## gas-phase proton-transfer reaction RhClF2 + HF → RhF3 + HCl
ωB97X-D3(BJ) results
R_Rh–Cl (reacting bond in reactant 1): 2.18 angstrom
MBO of the reacting Rh–Cl bond in reactant 1: 1.10
Rh partial charge in the first reactant (Hirshfeld scheme): 0.65 e
R_H–F (reacting bond in reactant 2): 0.93 angstrom
BO_Mayer(H–F) of the reacting bond in reactant 2: 0.97

## the reactant complex of the gas-phase ligand exchange RhCl3 + SiH2I2 → RhCl2I + SiH2ClI, singlet
ωB97X-D3(BJ) results
Rh-Cl internuclear distance for the bond broken in going from reactants to products: 2.22 angstrom
Rh–Cl Mayer BO (bond cleaved in the reaction): 1.00
Si-I internuclear distance for the bond broken in going from reactants to products: 2.43 angstrom
Si–I Mayer BO (bond cleaved in the reaction): 1.07
r(Rh–I) for the bond made in the reaction: 2.71 angstrom
Mayer bond order for the rhodium–iodine bond established in the course of the reaction: 0.49